| formula | symmetry | system | method | result |
|---|---|---|---|---|
| Sr$_2$Sb$_2$Te | - | (101)-oriented film, approximately 12 Å thick, indexed in the ordered unit cell, with Nb on the outermost Sb sites | DFT-HSE06 | density of states within about 0.2 eV of the Fermi level 0.481 states/eV per atom |
| FeCoPt | Imm2 | - | DFT-r2SCAN | density of states within about 0.2 eV of the Fermi level 0.842 states/eV per atom; mean Fermi velocity 3.362 10⁵ m/s; spin polarisation near the Fermi level -68.71 %; largest spin moment on one atom 3.022 μB |